Computed values

We ran r2SCAN on the 151Eu Mössbauer spectrum of CaEu2MoO6 (P2_1/c, #14) and found that its δ_IS (Eu, rel. to EuF3) is -8.3 mm/s.
We ran r²SCAN+U on Ag2ZnMnO4 (P2/m, #10) and found that its second-order elastic constant C46 is 0.1 GPa.
When CaNiPtSi2 (I-4m2, #119) is calculated with r2SCAN, the Fermi-level DOS including spin-orbit effects is 0.54 per eV per atom and the cohesive energy with SOC is 5.03 eV atom⁻¹.
We ran r2SCAN on Mg2Pd3Au2 (C2/m, #12) and found that its second-order elastic constant C46 is -0.1 GPa.
When TlHgZrF7 (Cmcm) is calculated with r2SCAN, the atomic volume is 16.8 Å^3/atom.
When NaTlCl4 (I4_1/a, #88) is calculated with HSE06, the calculated bandgap is 3.34 eV.
We ran r2SCAN on BaAu2In (R-3m, #166) and found that its (ρλ)_max (worst transport axis) is 44.8 ×10⁻¹⁶ Ω m².
We ran r2SCAN on the 119Sn Mössbauer spectrum of Pd2Sn4Sb (R-3m, #166) and found that its site-averaged isomer shift δ_IS (CaSnO3 or SnO2 reference) is 2.33 mm/s.
When BaNiZn (Pnma) is calculated with r2SCAN, the CIELAB lightness is 76, the a* is 1, the b* value is 4 and the CIELAB chroma is 4.
When NbSbO4 (Pna21) is calculated with r²SCAN shifted to the HSE06 gap, the direct absorption onset at α = 1 μm⁻¹ is 3.82 eV, the calculated offset of the absorption onset above the band gap is 0.10 eV, the direct absorption onset at α = 10 μm⁻¹ is 3.94 eV, the direct-transition absorption coefficient α(589 nm) is 0.00 per μm and the theoretical maximum power conversion efficiency of a 0.5 μm thick solar cell from direct absorption is 0.2 %.
When Sc8CAs3Se3 (R-3m, #166) is calculated with r2SCAN, the formation enthalpy is -1.48 eV atom⁻¹.
When CrB-type calcium monosilicide (Cmcm, #63) is calculated with r2SCAN, the compression modulus is 57 GPa.